Calculated properties

formula & space group & case & functional & remark & result \\
\hline
pristine cobalt (0001) substrate & - & N atom (in C5H16NSi2; bonded to H and 2 Si, and to Co of the surface) of reacted SiMe3(NHSiMe3) (split into C5H16NSi2 (on Co) and CH3 (on Co)), adsorbed at a surface density of 0.68 × 10¹⁴ per cm² & r²SCAN on r²SCAN+rVV10 geometries & other products may be lower & Bader charge on N in the ground state -1.86 e; final-state Bader charge of N, including the core-hole charge -1.57 e; screening electrons gained by the adsorbate with the core hole (Bader count, which overstates charge transfer) 0.60 \\
amorphous InZnO_x (In/Zn = 1/1) & - & O atom (neighbours In at 2.01 Å (which has 4 O), In at 2.07 Å (6 O), In at 2.10 Å (6 O)), no defects, quench #7 & LAK ΔSCF on r²SCAN geometries & not checked against measurements; a learned potential made the glass & O 1s XPS binding energy shift vs. the mean over O atoms in the defect-free film 0.06 eV \\
α-quartz SiO₂ & P3₂21, #154 & germanium-sulfur pair (GeSi–SO), charge -1, spin 1/2, about C1 symmetry, nucleus: Si with 4 O at 1.58 to 1.63 Å, 3.22 Å from the atom with the most spin & PBEsol on HSE06 geometries & a lower, rearranged state exists; the isotropic part lacks core polarization & ²⁹Si Fermi contact term -21.1 MHz; A_dip(²⁹Si) (A∥ = A_iso + 2A_dip) -0.91 MHz \\
all-amorphous ZrO₂-on-SiO₂ stack & - & O atom (bonded to 1 Si at 1.64 Å and 2 Zr at 2.13 to 2.23 Å; 4.9 Å from the defect's centre; 0.1 Å into the amorphous ZrO2 from the interface) at an O vacancy (charge +1; spin moment 1 μB; 2.8 Å into the amorphous ZrO2 from the interface) in a stack & r²SCAN ΔSCF on HSE06 geometries & atoms' shifts narrowly missed their lab check; one small model of the interface; the mean of any spin-split line; includes a wider rearrangement of the stack; atoms move off their sites & O 1s chemical shift relative to the same atom in the absence of the defect 0.83 eV \\
interstitial H near the interface of SiO₂ with Al₀.₂₅Ga₀.₇₅N of either polarity & - & 2.4 Å into the amorphous SiO2 from interface 1, the metal face, (0001), of Al0.25Ga0.75N against SiO2, bonded to 1 O at charge +1, bonded to 1 Al + 1 Si at charge -1 & TASK & one site in one model; a metastable level in HSE06; the H stays a proton, with its electrons on the stack's own atoms; its depth differs with its charge; the same calculation in HSE06 missed its lab check & thermodynamic charge-state transition energy (0/-1) from the valence band top of Al₀.₂₅Ga₀.₇₅N 0.70 eV \\
amorphous HfO₂ surface at a coverage of 6.7 F atoms per nm² & - & surface F atom (bonded to Hf; accepting an H bond from F; 1.5 Å below the adsorbate-free surface's top heavy atom) beside intact adsorbed HF, adsorbed at a surface density of 0.84 × 10¹⁴ per cm² & r²SCAN ΔSCF on r²SCAN+rVV10 geometries & its lab check passed, but had no case like this; one small patch, and a learned potential made the glass; the surface is metastable, as it has a lower form; at best metastable, as a reacted form is lower; a bond of the surface opens & BE(F 1s) relative to E_vac of the surface prior to adsorption (single-line experimental calibration) 691.84 eV \\
O_i near the a-Al₂O₃/a-In₃GaZn₂O₈ interface & - & 6.2 Å into the amorphous In3GaZn2O8 from interface 2, bonded to 1 In + 2 O at charge +2, bonded to 2 In + 1 Zn at charge -2, Fermi level at the VBM of amorphous In3GaZn2O8, against O2 molecules & HISS & one site in one model; not converged with the cell's size; not checked against measurements & defect formation energy in charge state +2 -2.57 eV \\
a single Y adatom on TiN(111), with a full layer of NH in the places of the next N & - & - & rev-vdW-DF2 & the same calculation in r2SCAN+rVV10 missed its lab check on barriers; it has partly or wholly broken a bond of the surface; an idealized termination & adatom migration barrier for hopping in the most favorable direction 1.318 eV \\